DFT results

Compound & Case & Functional & Remark & Result \\
\hline
a-SiO$_2$ (4.1 OH/nm²) & reaction Ru(tmm)(CO)3 → Ru(tmm)(CO)2* + CO (Ru(tmm)(CO)3 = tricarbonyl(trimethylenemethane)ruthenium) at a full inhibitor layer of pivalic acid (bound by tBuCOOH + OH* → C5H9O2* + H2O; 2.8 per nm²), less one molecule per cell,, 1.45 nm² cell, gas at 10 Pa & transition-state theory on r2SCAN+rVV10 & not checked against measurements; one patch of a glass that a learned potential made; the slab has a lower form; with estimated vibrations & log10 of the prefactor of the reaction from the adsorbed state in s⁻¹ at 250 °C 11.9; log10 of the rate constant from the adsorbed state in s⁻¹ at 250 °C -5.8 \\
pristine TiN(100) & reaction MoCl5 → MoCl4* + Cl* at a full inhibitor layer of hexanethiol (bound by HexSH → C6H13S* + ½ H2; 5.6 per nm²), 1.78 nm² cell, gas at 10 Pa & transition-state theory on r2SCAN+rVV10 & not checked against measurements; from a constrained structure, not a true saddle; the adsorbed precursor is ionized, so this holds only at about one per cell; the inhibitors move aside, over an unknown barrier; the top may be a constrained point on the way into the layer; with estimated vibrations & log10 of the prefactor of the reaction from the adsorbed state in s⁻¹ at 400 °C 12.2; log10 of the rate constant from the adsorbed state in s⁻¹ at 400 °C -9.5 \\
pristine W(110) & reaction [C3H7O]* + HfCp(NMe2)3 → NMe2* + [C3H7O]Hf(C5H5)(NMe2)2 (HfCp(NMe2)3 = (cyclopentadienyl)tris(dimethylamido)hafnium) at a full inhibitor layer of isopropanol (bound by iPrOH → C3H7O* + ½ H2; 4.0 per nm²), less one molecule per cell,, 1.48 nm² cell, gas at 10 Pa & transition-state theory on r2SCAN+rVV10 & not checked against measurements; from a constrained structure, not a true saddle; the top may be a constrained point on the way into the layer; with estimated vibrations & log10 of the prefactor of the reaction from the adsorbed state in s⁻¹ at 250 °C 8.2; log10 of the rate constant from the adsorbed state in s⁻¹ at 250 °C 0.3 \\
pristine Ru(0001) & reaction Ru(tmm)(CO)3 → Ru(tmm)(CO)2* + CO* (Ru(tmm)(CO)3 = tricarbonyl(trimethylenemethane)ruthenium) at a full inhibitor layer of benzaldehyde (bound by benzaldehyde → C7H5O* + ½ H2; 2.5 per nm²), less one molecule per cell,, 1.57 nm² cell, gas at 10 Pa & transition-state theory on r2SCAN+rVV10 & not checked against measurements; from a constrained structure, not a true saddle; the inhibitors move aside, over an unknown barrier; the rate leaves out the wait in a deeper state, so may be far too fast; the top may be a constrained point on the way into the layer; with estimated vibrations & log10 of the prefactor of the reaction from the adsorbed state in s⁻¹ at 250 °C 12.1; log10 of the rate constant from the adsorbed state in s⁻¹ at 250 °C 7.9 \\